DFT results

Crystal & Space group & Case & Theory & Remark & Result \\
\hline
InGaZnO$_{4}$ & P2/m & $\mathrm{Ga_{Zn}}$–$\mathrm{O_{i}}$ pair, ordered Ga and Zn rows, Q = -1, site: O, coordination: 2 × Ga (d = 1.89–1.90 Å) + 2 × Zn (d = 1.99–2.34 Å) & r2SCAN meta-GGA & - & Bader charge of Ga (one atom 1.2 Å from the defect's centre) 1.99 e; Bader charge of O (one atom 1.2 Å from the defect's centre) -1.31 e; Bader charge of O (one atom 1.3 Å from the defect's centre) -1.29 e; Bader charge of Zn (one atom 2.3 Å from the defect's centre) 1.36 e; Bader charge of O (mean over 2 atoms 2.5 Å from the defect's centre) -1.30 e; Bader charge of Ga (one atom 2.5 Å from the defect's centre) 1.90 e \\
wurtzite AlN & P6$_{3}$mc & $\mathrm{O_{N}}$–$\mathrm{V_{Al}}$ pair, charge +1, spin 3/2, about Cs symmetry, nucleus: Al with 4 N at 1.88 to 1.90 Å, 1.9 Å from the atom with the most spin, mean of 2 alike & PBEsol on HSE06 geometries & a state with opposed spins is lower; the ground state is unsure; the isotropic part lacks core polarization & isotropic ²⁷Al hyperfine coupling a -7.94 MHz; axial ²⁷Al hyperfine coupling b (A∥ = a + 2b) 0.40 MHz \\
amorphous oxide with a metal composition of In:Ga:Zn = 5:1:6 & - & O atom (bonded to 1 In and 3 Zn; 3.09 Å from the defect) at an O vacancy (charge +2; the missing O was bonded to 1 In and 3 Zn; nearest metals Zn at 1.8 Å, Zn at 2.4 Å, Zn at 2.5 Å, Zn at 2.9 Å and In at 3.2 Å) & r2SCAN meta-GGA & such values missed their lab check; a learned potential made the glass & quadrupole coupling C_Q of ¹⁷O -2.86 MHz; field-gradient asymmetry η 0.86 \\
MeCHO adsorbed on amorphous Si2N2O with 1.7 NH2, 3.4 OH and 3.4 NH per nm² & - & coverage 0.85 per nm², reacted: C2H6NO (with NH2 from the surface, on Si) & r²SCAN+rVV10 & not checked against measurements; one small patch, and a learned potential made the glass; the surface is metastable, as it has a lower form; other products may be lower & reactive adsorption energy from the gas (negative if exothermic) -1.35 eV \\
the reactant complex of the gas-phase oxygen transfer Ni(CO)3 + N2O → NiO(CO)3 + N2 & - & singlet & PBE0-D3(BJ)//ωB97X-D3(BJ) & not checked against measurements & enthalpy at 298 K relative to the separated reactants -19.4 kJ/mol \\
P substituting for W at the coincidence interface of tetragonal WSi2(110) with Ti-terminated TiN(111) & - & one solute atom per 0.71 nm², matched at 4:9 surface cells, rotated by 0.2°, TiN strained by 1.2% and 0.4% & RPBE & not checked against measurements; an idealized interface, with no sites tried inside the TiN & segregation energy from a substitutional site in bulk WSi2 (negative if bound) (most stable site) -3.32 eV \\
monoclinic HfO$_{2}$ & P2$_{1}$/c & $\mathrm{Al_{Hf}}$–$\mathrm{V_{O}}$ pair, charge +1, on the O site with 3 Hf at 2.04 to 2.14 Å, atom: Hf with 6 O at 2.02 to 2.20 Å, 2.3 Å from the defect & PBEsol ΔSCF on r²SCAN geometries & such values missed their lab check, which had only other elements; the frozen core may make Hf's shifts 10 to 20% too large & core-level Hf 4f binding-energy shift (relative to the perfect crystal) 0.43 eV \\
Al on Ga's site with added H near the interface of amorphous Al2O3 on amorphous InGaZnO4 & - & 0.4 Å into the amorphous InGaZnO4 from interface 1 & r2SCAN meta-GGA & one site in one model; this method missed its lab check & O-H bond length (charge state +1) 0.970 Å; harmonic O-H stretch wavenumber (charge state +1) 3657 cm-1; anharmonic O-H stretch wavenumber (charge state +1) 3451 cm-1; harmonic O-D stretch wavenumber (charge state +1) 2662 cm-1; anharmonic O-D stretch wavenumber (charge state +1) 2553 cm-1 \\
the gas-phase dissociative electron attachment e⁻ + RuCl3(OH) → RuCl2(OH)⁻ + Cl & - & - & ωB97M-V//ωB97X-D3(BJ) & not checked against measurements & thermochemical threshold energy at 0 K -0.62 eV \\
(0001) surface of β-Si$_{3}$N$_{4}$ bearing 6.0 NH$_{2}$ and 6.0 NH per square nanometer & - & band of the rock of CH3 bonded to Si (mixed with the antisymmetric Si-C stretch of CH3 bonded to Si; the 4th highest in wavenumber of 4 such; one mode per cell) at the reacting site after the step N-H* + SiMe3(NMe2) → N-SiMe2(NMe2)* + CH4, cell area 1.5 nm² & rev-vdW-DF2 & such values missed their lab check in r2SCAN+rVV10; the product may have lower forms & harmonic wavenumber 660 cm-1 \\
the reaction MoO2F2* → MoOF2* + O* on Mo(110) & - & - & optB88-vdW//rev-vdW-DF2 & the same calculation in rev-vdW-DF2 missed its lab check; it probably has a faster way to split & activation barrier from the adsorbed reactant 0.18 eV; energy of the transition state relative to the gas-phase reactant -3.90 eV \\
SiO$_{2}$ in the amorphous state & - & one triplet O2 molecule, min.-energy site, 1 cell, d(center–nearest atom) = 3.18 Å in pristine glass, min. contact d(O···O) = 3.11 Å & r²SCAN+rVV10 & not checked against measurements; a learned potential made the glass; the search can miss sites where the gas takes an electron or reacts & solution energy (from the free gas, negative if bound) -0.33 eV; zero-point correction to the solution energy 0.02 eV \\
antipolar orthorhombic (Pbca) HfO$_{2}$ doped with 3.12 cat.% Ca, charge-compensated by oxygen vacancies on 1.56% of the O sites & - & epitaxially strained to the (111) plane of the polar phase at 0% biaxial strain, in its own lowest-energy orientation, single Hf$_{31}$CaO$_{63}$ SQS & r2SCAN meta-GGA & not checked against measurements & shortest edge of the pseudocubic cell 5.022 Å; middle edge of the pseudocubic cell 5.082 Å; longest edge of the pseudocubic cell 5.245 Å \\
substitutional Hf at a site 2.5 Å below the Cu(110) surface & - & - & r²SCAN+rVV10 on rescaled rev-vdW-DF2 geometries & the same calculation in rev-vdW-DF2 missed its lab check on pure metals & substitution energy (Hf taken from solid Hf, Cu returned to solid Cu) 0.14 eV; segregation energy (from the like site 3.7 Å deep, negative if this site is favored) -0.33 eV \\
In$_{2}$O$_{3}$ in the amorphous state & - & O atom (bonded to 3 In at 2.03 to 2.07 Å) (the higher in coupling of 2 such), melt-quench model no. 2, without defects & LAK on r²SCAN geometries & such values missed their lab check; a learned potential made the glass & quadrupole coupling C_Q of ¹⁷O 5.71 MHz \\
the aqueous cleavage of the P-O bond of PO(OH)2-OSi(OH)3 (a cluster model of phosphosilicate glass) by water (helped by H3PO4) & - & 3 further explicit waters, etchant at 1 mol/L, an alternative to the lowest path found, associative path & LC-ωPBE-D3(BJ)/SMD//B3LYP-D4 & this method missed its lab check & Gibbs energy barrier at 25 °C (largest rise from the reactants or any minimum reached first) 109.6 kJ/mol \\
polar orthorhombic (Pca21) Hf0.5Zr0.5O2 with La on 3.12% of the cation sites, Sc on 3.12% of the cation sites and compensating vacancies on 1.56% of the O sites & - & stress-free, one quasi-random Hf15Zr15LaScO63 cell & DFT (PBEsol) & - & mean static permittivity (at fixed strain) 24.8; static permittivity along the long axis a (at fixed strain) 21.9; static permittivity along b (at fixed strain) 26.3; static permittivity along the polar axis c (at fixed strain) 26.1 \\
zinc-blende GaAs & F$\bar{4}$3m & point defect $\mathrm{As_{i}}$, charge 0, spin 1/2, about Cs symmetry, nucleus: As with 1 As at 2.38 Å and 3 Ga at 2.38 to 2.59 Å, part of the defect, 2.38 Å from the atom with the most spin & HSE06 hybrid DFT & the isotropic part lacks core polarization; in a test radical the isotropic part was over 25% off the all-electron value & isotropic ⁷⁵As hyperfine coupling a -24.2 MHz; axial ⁷⁵As hyperfine coupling b (A∥ = a + 2b) 87.8 MHz \\
slab model of the orthorhombic Pca21 ZrO$_{2}$ (010) surface (free-standing, 6 cation layers) & - & polar axis ∥ c, surface O-to-F exchange (2 F per O) at a coverage of 1 exchanged O per 27 Å² on each face & r²SCAN+rVV10 & not checked against measurements & surface energy (mean of both faces, relative to the crystal and free HF and H2O at 0 K) 0.50 J/m2; energy relative to the bulk monoclinic (P21/c) phase and free HF and H2O at 0 K 173.9 meV per cation; energy of the crystal that it was cut from relative to the bulk monoclinic (P21/c) phase 34.8 meV per cation; energy change from the bare film (per O replaced by 2 F, taking up HF and giving off H2O, negative if favorable) -2.668 eV; magnitude of the difference between its faces' vacuum levels 0.00 eV; change in ionisation energy from the bare film (from the bulk band edge, mean of both faces) 1.21 eV \\
amorphous oxide with a metal composition of In:Ga:Zn = 2:1:1 & - & O atom (bonded to 4 In; 3.58 Å from the defect) at an O vacancy (charge +2; the missing O was bonded to 1 In and 2 Ga; nearest metals In at 2.1 Å, Ga at 2.6 Å, Ga at 2.7 Å, Zn at 3.2 Å and In at 3.3 Å) & r2SCAN meta-GGA & not checked against measurements; a learned potential made the glass; without the cell's charged background, about 0.2 eV higher per unit of positive charge; with the core hole its sign may differ & initial-state O 1s binding-energy shift (relative to its element's mean in the defect-free film) 0.08 eV; initial-state O 1s binding-energy shift (relative to the same atom without the defect) 0.00 eV \\
β-Ga$_{2}$O$_{3}$ & C2/m & point defect $\mathrm{Mo_{Ga}}$, charge +3, on the Ga site with 4 O at 1.84 to 1.87 Å, atom: O with 1 Mo at 1.75 Å and 2 Ga at 2.20 to 2.21 Å, 1.8 Å from the defect & r2SCAN meta-GGA & - & Bader charge of O (ground state) -1.01 e; change in the Bader charge of O (from the perfect crystal) 0.29 e \\
wurtzite AlN with B on 25% of the cation sites, with the dopants confined to every second basal plane & - & stress-free, Al36B12N48 cell & DFT-LDA & the same calculation in r2SCAN+rVV10 missed its lab check & optical permittivity perpendicular to c 4.71; optical permittivity along c 4.83 \\
the reaction CH2CC* + O* → CHCC* + OH* on Ru(0001) & - & - & optB88-vdW//rev-vdW-DF2 & not checked against measurements & reaction energy (each species adsorbed separately) 0.76 eV \\
breakdown of CH$_{2}$CH already adsorbed on rhodium (111) into CH$_{2}$* and CH* & - & - & RPBE//rev-vdW-DF2 & - & activation barrier from the adsorbed reactant 0.94 eV \\
aqueous [IrCl(H2O)5]³⁺ & - & octahedral, doublet & B3LYP-D4/C-PCM with no outer waters & - & bond length from Ir to Cl 2.247 Å; shortest bond length from Ir to water 2.011 Å; longest bond length from Ir to water 2.056 Å \\
gas-phase ion-pair formation e⁻ + SiMe3(CH2Ph) → SiMe2(CH2Ph)⁺ (rearranged) + CH3⁻ + e⁻ & - & - & PBE0-D3(BJ)//ωB97X-D3(BJ) & not checked against measurements & thermochemical threshold energy at 0 K 9.66 eV \\
the reaction Nb(CH3)Cl* → Nb(CH3)* + Cl* on Si-terminated NbSi2(10-12) & - & - & optB88-vdW//rev-vdW-DF2 & this method puts whole depositions too far uphill & reaction energy (each species adsorbed separately) 0.31 eV \\
Mo2 cluster on Pt(111) & - & lowest-energy isomer identified, without surface reaction & DFT (PBEsol) & the same calculation in r2SCAN+rVV10 missed its lab check & binding energy per atom against isolated adatoms (positive if bound) 0.23 eV; energy to detach one atom as an isolated adatom 0.45 eV; energy per atom relative to the bulk metal 1.45 eV; binding energy per atom against free atoms (positive if bound) 5.67 eV \\
near-interface O vacancy in a-Al$_{2}$O$_{3}$/β-Ga$_{2}$O$_{3}$($\bar{2}$01) & - & layer: amorphous Al$_{2}$O$_{3}$, distance from interface 2: 1.9 Å, bonded atoms: 3 Al & HSE06 hybrid DFT & one site in one model; one charge is only metastable; a lower structure may be missing; this method missed its lab check; includes rebonding & mass-weighted displacement ΔQ between the charge states (+2/0) 12.1 amu^½ Å \\
bare tungsten(110) & - & reaction Mo(CO)6 → Mo(CO)5* + CO* at a full inhibitor layer of trichloro(propyl)silane (bound by Si(nPr)Cl3 → SiC3H7* + 3 Cl*; 1.3 per nm²), 1.48 nm² supercell & r²SCAN+rVV10 & an unconfirmed saddle; the inhibitors move aside, over an unknown barrier & Bader charge of the reacting W atom at the transition state 0.39 e; Bader charge of the reacting Mo atom at the transition state 1.40 e; Bader charge of the reacting C atom at the transition state 0.30 e \\
H interstitial in amorphous In-Ga-Zn-O (In:Ga:Zn = 1:3:2) & - & 168-atom supercell, sample 3 & r²SCAN + transition-state theory & a learned potential made the glass; the activation energy is too high, to judge by measurements & activation energy of the defect's diffusivity (charge +1, 100 to 400 °C) 1.63 eV; log10 of the diffusivity's Arrhenius prefactor in cm²/s (charge +1, 100 to 400 °C) -1.5 \\
surface-bound AlH(CH$_{3}$)I on aluminum-terminated θ-CuAl$_{2}$(001) & - & - & optB88-vdW//rev-vdW-DF2 & the same calculation in rev-vdW-DF2 missed its lab check & adsorption energy (negative if bound) -1.91 eV; formation energy (against Al(s), CH4(g), HI(g) and H2(g)) -2.00 eV \\